First-principles data

1. Al9In3N2 [P-3m1]: r2SCAN density ρ 4.208 g/cm³, average nearest-neighbour interatomic distance 2.431 angstrom, lattice parameter along the a axis 6.097 angstrom, cell parameter along the c axis 7.542 angstrom, average distance from the Al site to its first coordination shell 2.365 angstrom
2. NiCoAl4 [P3m1]: PBEsol (remark: doubtful) D(E) averaged from about 0.2 eV below to about 0.2 eV above EF 0.483 states/eV per atom
3. chalcopyrite CuAlSe2 [I-42d]: SevenNet-0 (machine-learned potential) B0 64 GPa [observed: bulk modulus = 84 GPa (chalcopyrite)]
4. Ti5Fe [Cmmm]: PBEsol volume per atom 15 Å^3/atom
5. CrPd6Au2 [C2/m]: MACE-MPA-0 (machine-learned potential) (remark: not the ground state) lowest zone-center optical phonon frequency (negative if imaginary) 61.27 cm-1
6. KCaNb2O6 [Cmmm]: LDA (remark: doubtful: it includes the strain energy of another functional's geometry) formation energy -3.1 eV atom⁻¹
7. Y2SeO6 [I-42m], -3% biaxial strain parallel to (110), zero out-of-plane strain: LDA (remark: doubtful) reciprocal of the direction-averaged inverse hole effective mass 1.737 m_0
8. MnPt4Cd3 [Pmmm], in the MnPt4Zn3 lattice: PBEsol D(E) averaged from about 0.2 eV below to about 0.2 eV above EF 0.260 states/eV per atom, spin polarization near EF -7.96 %, largest local magnetic moment (spin contribution) 3.746 Bohr magnetons
9. AlSbSe [P2_1/m], in the AlAsSe lattice: r2SCAN+D3(BJ) calculated Eg (direct) 1.688 eV
10. W3N [P6_322], at 12 GPa: PBEsol D(E) averaged from about 0.2 eV below to about 0.2 eV above EF 0.515 states/eV per atom
11. Ba3Pb2Ge2 [Immm]: PBEsol D(E) averaged from about 0.2 eV below to about 0.2 eV above EF 0.586 states/eV per atom
12. MgZnSnO4 [Cm]: PBEsol median photon energy hν for optical transitions 8.482 eV
13. Sn6S5 [C2/m], uniaxially strained by +1.6% along [001], zero transverse strain: PBEsol D(E) averaged from about 0.4 eV below to about 0.4 eV above EF 0.306 states/eV per atom, energy difference ΔE with respect to the unstrained lattice 1.210 meV per atom, uniaxial tensile stress (negative in compression) 1.073 GPa
14. Sr2Ca2SiGe [Imma], +3% biaxial strain in the (001) plane, other dimensions held: GLLB-SC calculated Eg (direct) 1.607 eV
15. YPd5Al4 [P4/mmm], -1.5% uniaxial strain along [100]: r2SCAN+SOC (remark: doubtful: the k-mesh, or the interpolation on it, may be too coarse) energy difference ΔE with respect to the unstrained lattice 1.422 meV per atom, uniaxial tensile stress (negative in compression) -1.938 GPa
16. Re4S2Te3Se3 [Pm]: r2SCAN-L D(E) averaged from about 0.4 eV below to about 0.4 eV above EF 0.314 states/eV per atom